Simulation summary

With r2SCAN, we obtain for Ca3YAu4 [Im-3m] a V/N of 23.2 Å³ per atom.